Simulation summary

DD-r2SCAN predicts that a vacancy on the oxygen sublattice (V_O) in monoclinic hafnium(IV) oxide [P2_1/c, monoclinic] (O site type: 3 × Hf at mean 2.08 Å, spin polarization 0 μB at q = +2 and 1 μB at q = +1) (remark: such values missed their lab check) has an emission width at 0 K (electron capture at charge +2) of 0.51 eV.